| Compound | Symmetry | Theory | Result | measured |
|---|---|---|---|---|
| rock-salt ThC | Fm-3m | the RPA on formation and cohesion (on r²SCAN's orbitals) | formation energy by the RPA -0.39 eV per atom | formation enthalpy -29.6 kcal/mol (single crystal, 298 K) |
| SrTa2Ir2 | I4/mmm, #139 | the RPA on formation and cohesion (on r²SCAN's orbitals) | formation energy by the RPA -0.42 eV per atom; cohesive energy by the RPA 6.85 eV per atom | - |